Relaxed structures from a DFT study of interstitial W in InAlP2 (P-4m2)

They can include metastable forms and reference structures, such as a clean host or a free molecule. Learned potentials proposed many of the starting structures, and made any amorphous part.

A periodic cell (Al24In24P48W, charge +3, atomic moments summing to 2.4 μB), relaxed in r2SCAN:
97
Lattice="0 8.0328 11.3876 8.0328 -12.0491 0 8.0328 12.0491 0" pbc="T T T"
In 3.947 -4.02 0.04
In 0.02 0.009 0.005
In 4.021 0.009 0.005
In 8.051 3.994 -0.001
In 12.056 3.998 0.001
In 8.123 8.029 0.037
W 10.036 -4.015 1.465
P 8.042 1.976 1.549
P 12.063 1.978 1.549
P 8.031 6.006 1.547
P 8.041 -10.021 1.55
P 8.133 -5.937 1.553
P 8.138 -2.105 1.559
P 11.972 -2.098 1.563
P 4.043 -2.001 1.553
P 4.032 2.026 1.551
P 12.072 6.008 1.552
P 3.941 6.105 1.556
P 8.031 10.047 1.552
Al 2.018 1.955 2.825
Al 6.037 2 2.845
Al 10.052 2.045 2.829
Al 14.066 2.001 2.845
Al 10.051 10.026 2.848
Al 6.038 -6 2.857
Al 6.042 -2.045 2.862
Al 6.035 6.047 2.859
Al 10.049 6.018 2.851
Al 6.033 10.01 2.864
Al 10.055 -6.221 2.997
Al 10.058 -1.81 3.003
P 10.052 -4.016 4.062
P 2.021 -0.03 4.127
P 6.059 -0.019 4.123
P 14.052 -0.016 4.129
P 6.029 4.022 4.119
P 10.055 4.024 4.143
P 14.078 4.024 4.12
P 10.053 8.022 4.139
P 6.006 -4.026 4.156
P 10.056 0.12 4.248
P 2.019 3.89 4.228
P 6.066 8.027 4.152
In 8.005 -4.004 5.675
In 4.032 -0.036 5.66
In 8.005 0.018 5.748
In 4.074 3.994 5.722
In 8.04 4.025 5.676
In 12.066 4.021 5.678
In 16.032 3.994 5.725
In 4.068 8.046 5.67
In 8.077 8.024 5.723
In 12.026 8.021 5.725
In 8.046 12.016 5.665
In 12.106 0.018 5.753
P 8.059 -6.008 7.208
P 8.044 -2.021 7.241
P 4.023 1.965 7.219
P 4.005 6.041 7.204
P 4.027 10.026 7.243
P 8.037 10.039 7.25
P 8.049 14.015 7.225
P 8.048 2.044 7.268
P 12.061 2.041 7.273
P 8.055 6.002 7.264
P 12.049 5.998 7.265
P 12.072 10.038 7.25
Al 10.051 -2.034 8.532
Al 6.014 1.95 8.501
Al 2.015 6.037 8.531
Al 6.011 6.082 8.486
Al 14.083 6.081 8.496
Al 10.053 10.056 8.526
Al 6.057 13.996 8.511
Al 10.052 14.034 8.528
Al 6.037 -2.019 8.557
Al 10.053 1.997 8.573
Al 10.051 6.028 8.577
Al 6.037 10.025 8.555
P 5.837 4.019 9.711
P 6.227 16.067 9.719
P 10.061 -0.016 9.82
P 2.02 4.013 9.799
P 2.021 8.027 9.838
P 10.055 8.039 9.824
P 10.054 12.043 9.837
P 6.049 -0.002 9.857
P 6.041 8.019 9.861
P 14.066 8.024 9.861
P 6.028 12.038 9.858
P 10.056 4.013 9.987
In 7.76 4.015 11.171
In 12.344 4.013 11.197
In 8.081 0.004 11.377
In 8.073 8.017 11.378
In 12.036 8.018 11.379
In 4.005 12.051 11.381

A periodic cell (Al12In12P24W, charge +5, net moment 1 μB), relaxed in HSE06:
49
Lattice="-4.0164 -8.0328 -5.6938 4.0164 -8.0328 5.6938 -8.0328 4.0164 5.6938" pbc="T T T"
W -4.019 -8.047 -2.869
Al -6.164 -5.912 -2.86
P -2.063 -12.115 -1.567
P -5.988 -8.056 -1.601
P -2.046 -8.05 -1.601
P -2.035 -3.984 -1.563
P -6.014 -4.004 -1.541
In -8.011 -4.004 0.001
In -4.024 -4.03 -0.013
In -4.026 -8.05 0.271
P -7.974 -6 1.533
P -7.978 -2.009 1.515
P -4.05 -2.024 1.503
P 0.016 -14.115 1.558
P -4.024 -10.137 1.564
P -0.028 -10.115 1.57
P -4.025 -5.968 1.575
P -0.025 -5.977 1.565
P -0.005 -1.984 1.555
Al -6.031 -10.053 2.836
Al -9.916 -6.159 2.828
Al -2.141 -2.168 2.816
Al -6.01 -2.038 2.836
Al -9.902 -1.891 2.804
Al -2.031 -10.047 2.866
Al -6.013 -6.058 2.883
Al -2.031 -6.056 2.867
P -5.936 -12.064 4.099
P -5.971 -8.076 4.134
P -2.008 -8.053 4.123
P 1.913 -8.053 4.077
P -2.028 -4.068 4.15
P -6.06 -4.035 4.123
P -5.933 0.01 4.076
In -8.023 -7.867 5.503
In -7.985 -0.202 5.487
In -0.036 -8.057 5.674
In -3.98 -8.026 5.684
In -4.042 -4.062 5.672
In -0.035 -4.045 5.672
In -4.179 -0.035 5.848
In -7.847 -4.032 5.853
P -0.026 -6.052 7.186
P -4.008 -6.04 7.215
P -3.997 -2.082 7.228
Al -5.992 -6.037 8.481
Al -2.009 -6.016 8.483
Al -6.006 -2.037 8.493
In -4.024 -4.031 11.063

A periodic cell (Al12In12P24W, charge +4, net moment 2 μB), relaxed in HSE06:
49
Lattice="-4.0164 -8.0328 -5.6938 4.0164 -8.0328 5.6938 -8.0328 4.0164 5.6938" pbc="T T T"
W -4.018 -8.041 -2.868
Al -6.151 -5.918 -2.866
P -2.054 -12.11 -1.562
P -6.026 -8.054 -1.609
P -2.007 -8.058 -1.605
P -2.027 -3.991 -1.554
P -6.028 -4.001 -1.544
In -8.022 -4.001 0.002
In -4.029 -4.036 -0.019
In -4.025 -8.052 0.214
P -7.981 -6.007 1.526
P -7.985 -2.004 1.52
P -4.05 -2.032 1.502
P 0.012 -14.071 1.563
P -4.024 -10.122 1.555
P -0.02 -10.119 1.557
P -4.022 -5.984 1.563
P -0.013 -5.973 1.554
P -0.009 -2.026 1.561
Al -6.027 -10.054 2.838
Al -9.931 -6.152 2.825
Al -2.128 -2.159 2.815
Al -6.01 -2.038 2.837
Al -9.919 -1.903 2.81
Al -2.026 -10.047 2.854
Al -6.014 -6.054 2.869
Al -2.022 -6.053 2.854
P -5.957 -12.063 4.108
P -5.971 -8.068 4.132
P 1.933 -8.054 4.088
P -2.004 -8.05 4.119
P -2.039 -4.069 4.149
P -6.065 -4.038 4.128
P -5.93 0.003 4.086
In -8.02 -7.925 5.528
In -7.98 -0.141 5.517
In -0.029 -8.058 5.674
In -3.978 -8.026 5.682
In -4.047 -4.06 5.679
In -0.037 -4.04 5.667
In -7.893 -4.032 5.831
In -4.127 -0.036 5.821
P -4.01 -6.041 7.222
P -0.029 -6.046 7.187
P -3.998 -2.076 7.231
Al -5.998 -6.041 8.493
Al -2.009 -6.02 8.494
Al -6.007 -2.036 8.503
In -4.023 -4.037 11.128

A periodic cell (Al12In12P24W, charge +3, net moment 3 μB), relaxed in HSE06:
49
Lattice="-4.0164 -8.0328 -5.6938 4.0164 -8.0328 5.6938 -8.0328 4.0164 5.6938" pbc="T T T"
Al -6.115 -5.974 -2.88
W -3.996 -8.069 -2.817
P -2.042 -12.114 -1.559
P -6.101 -8.063 -1.614
P -1.95 -8.057 -1.585
P -6.026 -4.028 -1.57
P -2.028 -4.021 -1.572
In -8.009 -4.012 -0.004
In -4.029 -4.042 -0.037
In 0.077 -8.03 0.13
In -4.088 -8.036 0.169
P 0.019 -14.077 1.529
P -4.024 -10.101 1.536
P -7.981 -6.007 1.541
P -7.982 -2.008 1.514
P -4.049 -2.038 1.49
P 0.009 -2.015 1.542
P -0.006 -10.102 1.563
P -4.029 -5.988 1.56
P -0.011 -5.956 1.553
Al -6.02 -10.063 2.836
Al -2.022 -10.058 2.842
Al -9.935 -6.143 2.833
Al -2.019 -6.047 2.846
Al -2.129 -2.116 2.823
Al -6.008 -2.038 2.842
Al -9.935 -1.948 2.805
Al -6.014 -6.04 2.882
P -5.953 -12.076 4.104
P -5.981 -8.07 4.132
P -2.009 -8.054 4.107
P 1.942 -8.073 4.09
P -2.042 -4.056 4.136
P -5.935 -0.008 4.113
P -6.072 -4.03 4.153
In -8.022 -7.935 5.562
In -8 -0.072 5.55
In -0.03 -8.059 5.667
In -3.98 -8.033 5.678
In -4.044 -4.055 5.682
In -0.038 -4.037 5.66
In -4.085 -0.034 5.824
P -4 -6.046 7.223
P -0.017 -6.045 7.179
P -4.007 -2.076 7.249
Al -5.994 -6.059 8.496
Al -1.993 -6.042 8.5
Al -6.021 -2.045 8.513
In -4.016 -3.93 11.143

A periodic cell (Al12In12P24W, charge +2, net moment 2 μB), relaxed in HSE06:
49
Lattice="-4.0164 -8.0328 -5.6938 4.0164 -8.0328 5.6938 -8.0328 4.0164 5.6938" pbc="T T T"
Al -6.01 -6.114 -2.876
Al -1.994 -10.21 -2.749
Al -2 -5.845 -2.717
P -5.862 -4.033 -1.676
P -2.049 -8.033 -1.619
P -2.032 -12.149 -1.457
P -6.067 -8.039 -1.507
P -1.988 -3.893 -1.464
In -7.746 -4.051 -0.126
In -4.064 -8.046 0.008
In -3.994 -4.005 0.061
P -0.035 -10.043 1.496
P -4.035 -6.038 1.544
P -0.049 -6.029 1.517
W -10.061 -4.025 1.456
P 0.083 -14.173 1.563
P -4.058 -10.047 1.57
P -8.088 -5.99 1.568
P -8.126 -2.071 1.56
P -4.046 -1.995 1.572
P 0.051 -1.917 1.586
Al -2.025 -9.999 2.81
Al -6.036 -5.994 2.849
Al 1.964 -6.011 2.794
Al -6.042 -10.032 2.92
Al -2.039 -6.022 2.854
Al -6.061 -2.053 2.851
Al -2.025 -1.973 2.861
P -6.049 -8.004 4.142
P 1.769 -8.026 4.052
P -2.017 -4.002 4.124
P -6.041 -0.035 4.143
P -2.082 -8.032 4.155
P -6.009 -4.022 4.158
P -6.031 -12.04 4.337
In 3.706 -8.059 5.514
In -8.028 -4.015 5.643
In -8.003 -8.088 5.72
In -4.079 -8.03 5.719
In -3.998 -4.015 5.706
In -0.064 -4.023 5.729
In -7.976 0.04 5.743
In -4.067 -0.018 5.723
In -0.139 -8.015 5.755
P -4.002 -6.018 7.272
P -0.031 -6.01 7.294
P -4.016 -2.02 7.277
Al -6.059 -6.018 8.475
Al -2.019 -6.023 8.633

A periodic cell (Al12In12P24W, charge +1, net moment 1 μB), relaxed in HSE06:
49
Lattice="-4.0164 -8.0328 -5.6938 4.0164 -8.0328 5.6938 -8.0328 4.0164 5.6938" pbc="T T T"
Al -6.017 -6.105 -2.875
Al -1.982 -10.144 -2.742
Al -2.043 -5.94 -2.739
P -5.872 -4.03 -1.666
P -2.044 -8.051 -1.557
P -2.035 -12.121 -1.486
P -6.064 -8.042 -1.512
P -1.979 -3.949 -1.499
In -7.763 -4.046 -0.123
In 0.011 -12.104 0.021
In -4.062 -8.031 0.016
In -3.978 -4.013 0.043
P -0.031 -10.05 1.51
P -0.045 -6.023 1.524
W -10.062 -4.022 1.465
P 0.035 -14.141 1.564
P -4.063 -10.042 1.573
P -8.081 -5.981 1.559
P -4.042 -6.028 1.561
P -8.112 -2.085 1.564
P -4.036 -2.002 1.563
P 0.063 -1.918 1.564
Al -2.026 -10.001 2.815
Al 1.966 -6.008 2.797
Al -6.061 -2.052 2.841
Al -2 -1.966 2.836
Al -6.049 -10.05 2.93
Al -6.055 -5.995 2.854
Al -2.037 -6.016 2.858
P 1.796 -8.034 4.048
P -6.049 -8.011 4.147
P -2.018 -3.991 4.124
P -6.037 -0.033 4.139
P -2.082 -8.028 4.158
P -6.015 -4.018 4.164
P -6.028 -12.046 4.328
In 3.726 -8.021 5.536
In -4.081 -8.055 5.734
In -0.12 -8.019 5.744
In -8.032 -4.018 5.662
In -4.003 -4.016 5.706
In -0.054 -4.015 5.722
In -7.983 0.046 5.734
In -4.06 0 5.725
P -4.004 -6.024 7.269
P -0.035 -6.01 7.283
P -4.017 -2.016 7.27
Al -6.054 -6.041 8.486
Al -2.018 -6.014 8.631

A periodic cell (Al12In12P24W), relaxed in HSE06:
49
Lattice="-4.0164 -8.0328 -5.6938 4.0164 -8.0328 5.6938 -8.0328 4.0164 5.6938" pbc="T T T"
Al -5.991 -6.1 -2.881
Al -1.996 -10.133 -2.751
Al -1.997 -5.944 -2.746
P -5.887 -4.028 -1.651
P -2.025 -8.05 -1.58
P -1.99 -12.119 -1.492
P -6.06 -8.038 -1.516
P -1.971 -3.955 -1.494
In -7.834 -4.023 -0.159
In -8.071 -7.985 0.033
In -4.028 -8.023 -0.024
In -3.978 -4.008 0.04
P 0.001 -10.05 1.497
P -4.025 -10.033 1.536
P -0.012 -6.023 1.521
W -10.042 -4.016 1.46
P 0.068 -14.139 1.595
P -8.079 -5.962 1.58
P -4.024 -6.033 1.551
P -8.09 -2.067 1.58
P -4.023 -1.999 1.57
P 0.069 -1.939 1.604
Al -1.997 -10.013 2.799
Al -6.049 -5.997 2.84
Al -2.011 -6.022 2.843
Al -6.056 -2.033 2.842
Al -1.982 -1.974 2.843
Al -6.02 -10.04 2.869
P -6.028 -8.023 4.129
P -2.041 -8.036 4.139
P 1.872 -8.042 4.06
P -6.003 -4.016 4.15
P -2.004 -4.006 4.126
P -6.03 -0.01 4.141
P -6.001 -12.049 4.179
In 3.841 -8.039 5.521
In -8.033 -4.011 5.642
In -7.988 -8.115 5.726
In -4.05 -8.09 5.707
In -0.067 -8.032 5.721
In -3.997 -4.015 5.694
In -0.017 -4.023 5.7
In -7.981 0.069 5.743
P -4.001 -6.044 7.226
P -4.005 -1.999 7.238
P -0.008 -6.022 7.257
Al -6.029 -6.049 8.485
Al -6.035 -1.995 8.495
Al -2.012 -6.026 8.574

A periodic cell (Al12In12P24W, charge -1, net moment 1 μB), relaxed in HSE06:
49
Lattice="-4.0164 -8.0328 -5.6938 4.0164 -8.0328 5.6938 -8.0328 4.0164 5.6938" pbc="T T T"
Al -5.975 -6.111 -2.877
Al -1.994 -10.135 -2.74
Al -2.003 -5.941 -2.737
P -5.872 -4.034 -1.656
P -2.02 -8.051 -1.599
P -1.992 -12.128 -1.5
P -6.057 -8.038 -1.498
P -1.967 -3.944 -1.506
In -7.826 -4.016 -0.167
In -8.08 -7.979 0.044
In -4.007 -8.026 -0.022
In -3.966 -4.006 0.037
P -0.004 -10.055 1.49
P -4.019 -10.04 1.541
P -0.022 -6.014 1.513
W -10.042 -4.015 1.459
P 0.073 -14.162 1.582
P -4.021 -6.032 1.552
P -8.081 -5.949 1.579
P -8.096 -2.075 1.58
P -4.018 -1.997 1.572
P 0.077 -1.931 1.602
Al -1.991 -10.014 2.803
Al -6.052 -5.991 2.84
Al -2.011 -6.026 2.847
Al -6.06 -2.038 2.839
Al -1.973 -1.962 2.844
Al -6.019 -10.047 2.872
P 1.853 -8.039 4.048
P -6.033 -8.024 4.123
P -2.046 -8.038 4.147
P -2.001 -4.002 4.119
P -6.026 -0.01 4.133
P -6.003 -12.046 4.193
P -6.007 -4.015 4.154
In 3.83 -8.059 5.506
In -8.047 -4.008 5.644
In -7.99 -8.131 5.728
In -4.063 -8.093 5.714
In -0.067 -8.026 5.726
In -3.994 -4.015 5.693
In -0.013 -4.026 5.699
In -7.977 0.084 5.738
P -4.001 -6.038 7.23
P -4.01 -2.003 7.242
P -0.001 -6.018 7.268
Al -6.037 -6.044 8.485
Al -6.049 -1.996 8.495
Al -2.012 -6.016 8.581

A periodic cell (Al12In12P24W, charge -2), relaxed in HSE06 with forces of up to 0.11 eV/Å left:
49
Lattice="-4.0164 -8.0328 -5.6938 4.0164 -8.0328 5.6938 -8.0328 4.0164 5.6938" pbc="T T T"
P -3.886 -6.184 -3.897
Al -5.956 -6.093 -2.778
Al -1.97 -10.193 -2.584
Al -1.979 -5.856 -2.578
P -6.11 -4.038 -1.503
P -6.104 -8.021 -1.404
P -1.961 -8.023 -1.448
P -1.962 -12.18 -1.323
P -2.033 -3.9 -1.275
In -8.455 -4.045 -0.498
In -4.006 -7.943 0
In -4.051 -12.09 0.123
In 0.032 -8.032 0.101
In -8.166 -7.82 0.086
In -4.149 -3.993 0.144
In 0.083 -12.255 0.196
In 0.02 -3.834 0.247
P -3.935 -9.961 1.514
P 0.023 -10.099 1.595
P -0.009 -6.002 1.645
W -10.043 -4.012 1.64
P -4.061 -6.025 1.668
P -8.134 -5.871 1.711
P -8.161 -2.161 1.721
P -4.048 -2.002 1.705
P 0.115 -1.853 1.826
Al -6.056 -9.903 2.588
Al -1.982 -10.057 2.891
Al 2.021 -10.103 2.89
Al -2.022 -6.053 2.944
Al -6.117 -6.021 2.938
Al 2.013 -6.029 2.914
Al -6.13 -2.025 2.94
Al -1.968 -1.972 2.956
P -6.056 -12.1 3.192
P 2.117 -8.081 4.137
P -6.064 -8.119 4.152
P -1.98 -8.086 4.236
P -6.016 -4.025 4.239
P -2.013 -4.033 4.221
P -6.127 0.041 4.202
In -7.628 -12.072 5.225
In -4.075 -8.302 5.719
In 0.123 -8.142 5.709
In -4.006 -4.048 5.781
P -4.119 -6.201 7.132
P 0.087 -6.154 7.235
P -4.128 -1.914 7.157
Al -2.051 -6.255 8.284

A periodic cell (Al12In12P24W, charge +6), relaxed in HSE06 with forces of up to 0.15 eV/Å left:
49
Lattice="-4.0164 -8.0328 -5.6938 4.0164 -8.0328 5.6938 -8.0328 4.0164 5.6938" pbc="T T T"
W -4.015 -8.052 -2.865
Al -6.185 -5.883 -2.872
P -2.066 -12.118 -1.561
P -5.949 -8.059 -1.602
P -2.079 -8.04 -1.6
P -2.048 -3.982 -1.565
P -6.011 -4.003 -1.53
In -8.016 -3.998 -0.001
In -4.025 -4.033 -0.006
In -4.03 -8.053 0.319
P -7.97 -5.988 1.533
P -7.98 -2.008 1.512
P -4.05 -2.019 1.499
P -0.009 -14.149 1.556
P -4.023 -10.153 1.575
P -0.03 -10.125 1.583
P -4.027 -5.958 1.587
P -0.028 -5.971 1.574
P 0.005 -1.955 1.555
Al -6.032 -10.053 2.837
Al -9.9 -6.184 2.821
Al -2.16 -2.189 2.816
Al -6.01 -2.039 2.838
Al -9.894 -1.869 2.794
Al -2.033 -10.048 2.872
Al -6.013 -6.057 2.891
Al -2.032 -6.059 2.871
P -5.926 -12.062 4.093
P -5.956 -8.078 4.131
P -2.01 -8.055 4.123
P 1.901 -8.054 4.069
P -6.064 -4.033 4.12
P -5.924 0.013 4.067
P -2.023 -4.07 4.157
In -7.984 -0.255 5.447
In -8.008 -7.82 5.471
In -0.04 -8.059 5.665
In -3.975 -8.019 5.685
In -4.046 -4.063 5.671
In -0.035 -4.044 5.677
In -7.798 -4.037 5.893
In -4.216 -0.036 5.876
P -0.033 -6.06 7.179
P -4.004 -6.037 7.212
P -3.993 -2.088 7.228
Al -5.985 -6.034 8.473
Al -2.012 -6.011 8.481
Al -6.002 -2.036 8.488
In -4.026 -4.029 11.022

A periodic cell (Al12In12P24W, charge -1, net moment 3 μB), relaxed in HSE06:
49
Lattice="-4.0164 -8.0328 -5.6938 4.0164 -8.0328 5.6938 -8.0328 4.0164 5.6938" pbc="T T T"
W -4.003 -8.105 -3.279
Al -1.987 -10.002 -2.819
Al -6.037 -6.006 -2.805
Al -2.006 -6.036 -2.827
P -2.016 -12.046 -1.568
P -2.034 -4.01 -1.569
P -5.955 -8.012 -1.484
P -2.067 -8.011 -1.463
P -6.064 -4.013 -1.475
In -4.001 -12.049 -0.004
In -8.007 -8.008 0.045
In -8.098 -4.004 0.04
In -4.008 -3.997 0.006
In -0.027 -8.029 0.077
In -4.011 -8.008 0.171
P -0.035 -10.123 1.501
P -0.029 -5.943 1.5
P -3.99 -10.085 1.59
P -8.014 -5.997 1.59
P -3.995 -5.945 1.618
P -8.039 -1.998 1.572
P -4.007 -2.004 1.562
P -0.008 -13.833 1.686
P -0.002 -2.357 1.738
Al -6.019 -10.05 2.825
Al 1.963 -10.081 2.785
Al 1.965 -5.983 2.789
Al -6.013 -2.02 2.838
Al -1.984 -10.07 2.888
Al -6.01 -5.989 2.876
Al -1.977 -5.983 2.886
Al -2.024 -2 2.885
P 1.945 -8.035 3.991
P -6 -12.067 4.065
P -5.976 -8.037 4.113
P -5.944 -0.002 4.106
P -1.964 -8.03 4.152
P -6.065 -3.999 4.188
P -2.031 -3.998 4.204
In -8.011 0.038 5.548
In -8.025 -8.088 5.586
In -3.983 -8.05 5.686
In 0.071 -8.045 5.699
In -4.039 -4.033 5.717
P -4.029 -6.051 7.24
P 0.026 -6.033 7.226
P -4.025 -2.013 7.243
Al -1.984 -6.041 8.487
In -4.066 -4.079 11.175

A periodic cell (Al12In12P24W, charge +1, net moment 3 μB), relaxed in HSE06:
49
Lattice="-4.0164 -8.0328 -5.6938 4.0164 -8.0328 5.6938 -8.0328 4.0164 5.6938" pbc="T T T"
W -4 -8.037 -3.23
Al -6.081 -5.929 -2.805
P -2.012 -12.101 -1.528
P -5.936 -8.034 -1.545
P -2.069 -8.034 -1.544
P -6.073 -3.985 -1.46
P -2.018 -3.968 -1.52
In -8.034 -8.031 0.019
In -8.102 -3.991 0.043
In -4.022 -4.011 0.013
In 0.013 -8.033 0.053
In -4.003 -8.026 0.16
P -0.03 -10.091 1.524
P -0.027 -5.973 1.52
P -3.999 -10.084 1.577
P -8.015 -6.018 1.55
P -4.006 -5.976 1.595
P -8.033 -1.983 1.561
P -4.014 -2.01 1.553
P -0.005 -13.793 1.717
P 0.003 -2.281 1.718
Al -6.025 -10.042 2.82
Al -6.018 -2.018 2.843
Al -1.999 -10.057 2.882
Al -9.982 -6.114 2.87
Al -6.019 -6.014 2.862
Al -1.996 -6.021 2.879
Al -2.059 -2.105 2.881
Al -9.991 -1.921 2.875
P 1.959 -8.034 4.038
P -6 -12.052 4.079
P -5.974 -8.041 4.113
P -5.964 0.006 4.103
P -1.973 -8.039 4.153
P -2.041 -4.052 4.214
P -6.058 -4.013 4.152
In -7.997 -8.022 5.593
In -7.993 -0.01 5.586
In -3.985 -8.031 5.682
In 0.044 -8.043 5.697
In -4.059 -4.042 5.715
In 0 -4.027 5.701
P -4.026 -6.045 7.241
P 0.011 -6.036 7.231
P -4.015 -2.016 7.224
Al -6.045 -6.043 8.491
Al -2.001 -6.027 8.497
Al -6.041 -1.997 8.484
In -4.043 -4.019 11.19

A periodic cell (Al12In12P24W, charge +3, net moment 1 μB), relaxed in HSE06 with forces of up to 0.11 eV/Å left:
49
Lattice="-4.0164 -8.0328 -5.6938 4.0164 -8.0328 5.6938 -8.0328 4.0164 5.6938" pbc="T T T"
P -3.822 -6.055 -3.993
Al -6.053 -6.006 -2.922
W -4.191 -8.199 -2.822
Al -1.962 -10.044 -2.747
P -2.049 -7.792 -1.703
P -6.124 -8.133 -1.555
P -6.023 -4.076 -1.565
P -2.038 -12.054 -1.515
P -2.004 -3.853 -1.519
In -4.032 -4.082 -0.031
In -8.013 -3.98 0.005
In -3.943 -8.112 0.144
In 0.015 -8.056 0.057
In -8.167 -7.993 0.177
P -4.045 -6.048 1.542
P -0.019 -5.988 1.533
P -4.04 -2.057 1.481
P -7.884 -1.941 1.474
P -4.02 -10.127 1.579
P -0.006 -10.09 1.556
P -8.041 -5.941 1.601
P -0.001 -2.075 1.576
Al -2.032 -6.078 2.824
Al -2.168 -2.212 2.842
Al -5.973 -2.022 2.843
Al -9.772 -1.721 2.812
Al -2.006 -10.092 2.862
Al -6.026 -10.037 2.872
Al -6.031 -6.04 2.877
P -1.987 -8.067 4.099
P 1.959 -7.965 4.124
P -6.082 -4.021 4.141
P -5.939 0.015 4.114
P -5.995 -12.047 4.157
P -6.002 -8.047 4.164
P -2.054 -4.118 4.163
In -8.027 -8.02 5.645
In -7.99 -0.097 5.556
In -0.024 -8.053 5.682
In -3.961 -7.968 5.652
In -4.071 -4.021 5.699
In -0.041 -4.048 5.684
P -0.008 -6.051 7.211
P -3.994 -6.005 7.237
P -4.004 -2.03 7.252
Al -1.993 -5.998 8.529
Al -5.987 -5.936 8.513
Al -6.025 -1.967 8.516
In -4.045 -3.896 11.255

A periodic cell (Al12In12P24W, charge +5, net moment 1 μB), relaxed in DD-RSH-CAM:
49
Lattice="-4.0164 -8.0328 -5.6938 4.0164 -8.0328 5.6938 -8.0328 4.0164 5.6938" pbc="T T T"
W -4.019 -8.047 -2.87
Al -6.164 -5.913 -2.86
P -2.065 -12.117 -1.573
P -5.989 -8.057 -1.607
P -2.045 -8.05 -1.605
P -2.035 -3.982 -1.569
P -6.013 -4.003 -1.547
In -8.01 -4.003 0
In -4.023 -4.03 -0.013
In -4.026 -8.05 0.272
P -7.973 -5.998 1.539
P -7.977 -2.009 1.521
P -4.051 -2.024 1.509
P 0.015 -14.114 1.562
P -4.025 -10.139 1.571
P -0.029 -10.119 1.577
P -4.027 -5.966 1.583
P -0.026 -5.973 1.572
P -0.005 -1.985 1.558
Al -6.032 -10.053 2.837
Al -9.916 -6.16 2.828
Al -2.141 -2.168 2.816
Al -6.01 -2.038 2.838
Al -9.902 -1.891 2.804
Al -2.032 -10.047 2.866
Al -6.014 -6.059 2.885
Al -2.032 -6.057 2.867
P -5.933 -12.063 4.092
P -5.969 -8.077 4.129
P -2.008 -8.053 4.117
P 1.91 -8.052 4.069
P -2.027 -4.069 4.144
P -6.065 -4.035 4.117
P -5.927 0.011 4.069
In -8.023 -7.873 5.505
In -7.982 -0.196 5.487
In -0.036 -8.057 5.674
In -3.979 -8.026 5.684
In -4.043 -4.062 5.67
In -0.035 -4.045 5.673
In -4.173 -0.034 5.847
In -7.853 -4.032 5.853
P -0.027 -6.053 7.193
P -4.007 -6.039 7.22
P -3.996 -2.084 7.233
Al -5.992 -6.036 8.48
Al -2.01 -6.015 8.483
Al -6.005 -2.037 8.491
In -4.024 -4.03 11.062

A periodic cell (Al12In12P24W, charge +4, net moment 2 μB), relaxed in DD-RSH-CAM:
49
Lattice="-4.0164 -8.0328 -5.6938 4.0164 -8.0328 5.6938 -8.0328 4.0164 5.6938" pbc="T T T"
W -4.017 -8.043 -2.868
Al -6.151 -5.919 -2.867
P -2.055 -12.112 -1.567
P -6.027 -8.055 -1.614
P -2.005 -8.057 -1.607
P -6.028 -4.001 -1.55
P -2.027 -3.99 -1.56
In -8.022 -4 0.002
In -4.029 -4.036 -0.019
In -4.026 -8.052 0.216
P -7.979 -6.005 1.532
P -7.984 -2.002 1.525
P -4.051 -2.032 1.507
P 0.012 -14.071 1.566
P -4.024 -10.124 1.562
P -0.021 -10.122 1.565
P -4.023 -5.982 1.572
P -0.014 -5.97 1.561
P -0.007 -2.026 1.563
Al -6.027 -10.055 2.838
Al -9.93 -6.153 2.826
Al -2.128 -2.158 2.815
Al -6.01 -2.037 2.838
Al -9.918 -1.904 2.811
Al -2.026 -10.047 2.856
Al -6.014 -6.055 2.871
Al -2.023 -6.053 2.855
P -5.955 -12.063 4.1
P -5.97 -8.07 4.126
P 1.93 -8.053 4.079
P -2.003 -8.05 4.112
P -2.039 -4.069 4.143
P -6.068 -4.038 4.122
P -5.927 0.005 4.08
In -8.02 -7.928 5.529
In -7.979 -0.139 5.516
In -0.029 -8.058 5.674
In -3.977 -8.025 5.681
In -4.048 -4.06 5.677
In -0.037 -4.04 5.667
In -7.895 -4.032 5.832
In -4.123 -0.036 5.82
P -4.01 -6.041 7.227
P -0.03 -6.046 7.192
P -3.997 -2.077 7.236
Al -5.998 -6.041 8.492
Al -2.009 -6.019 8.494
Al -6.006 -2.035 8.501
In -4.024 -4.034 11.124

A periodic cell (Al12In12P24W, charge +3, net moment 3 μB), relaxed in DD-RSH-CAM:
49
Lattice="-4.0164 -8.0328 -5.6938 4.0164 -8.0328 5.6938 -8.0328 4.0164 5.6938" pbc="T T T"
Al -6.115 -5.974 -2.879
W -3.996 -8.069 -2.82
P -2.044 -12.112 -1.566
P -6.096 -8.065 -1.615
P -1.954 -8.057 -1.581
P -6.027 -4.028 -1.575
P -2.028 -4.021 -1.578
In -8.01 -4.011 -0.004
In -4.029 -4.042 -0.038
In 0.074 -8.029 0.133
In -4.087 -8.032 0.177
P 0.018 -14.076 1.534
P -4.023 -10.104 1.544
P -7.982 -6.006 1.548
P -7.982 -2.008 1.522
P -4.05 -2.039 1.495
P 0.008 -2.018 1.539
P -0.007 -10.108 1.568
P -4.029 -5.982 1.571
P -0.011 -5.951 1.559
Al -6.019 -10.064 2.836
Al -2.022 -10.059 2.843
Al -9.938 -6.141 2.832
Al -2.018 -6.047 2.847
Al -2.127 -2.116 2.82
Al -6.008 -2.039 2.844
Al -9.936 -1.949 2.806
Al -6.015 -6.04 2.884
P -5.95 -12.076 4.097
P -5.979 -8.071 4.125
P -2.008 -8.055 4.101
P 1.938 -8.072 4.081
P -2.043 -4.056 4.13
P -6.075 -4.03 4.148
P -5.93 -0.008 4.106
In -7.997 -0.069 5.546
In -8.021 -7.941 5.559
In -0.03 -8.059 5.667
In -3.979 -8.033 5.679
In -4.045 -4.055 5.681
In -0.039 -4.037 5.659
In -4.08 -0.033 5.824
P -4 -6.046 7.228
P -0.018 -6.045 7.185
P -4.006 -2.077 7.254
Al -5.994 -6.059 8.496
Al -1.994 -6.042 8.5
Al -6.021 -2.044 8.512
In -4.017 -3.935 11.139
